| Formula | System | Theory | Remark | ΔE_rxn (electronic) [eV] | Free energy of reaction, ΔGr, at 200 °C and a partial pressure of 1 bar for each gas [eV] | Free energy of reaction, ΔGr, at 300 °C and a partial pressure of 1 bar for each gas [eV] | Free energy of reaction, ΔGr, at 400 °C and a partial pressure of 1 bar for each gas [eV] |
|---|---|---|---|---|---|---|---|
| reaction Ru(CH2CHCHCH2)(PhEt)(g) + 2 CH3OH(g) → Ru(s) + 6 C2H4(g) + 2 CO(g) | PhEt: ethylbenzene | RPBE//rev-vdW-DF2 | this method missed its lab check, putting depositions too far uphill | 2.79 | -1.63 | -2.45 | -3.26 |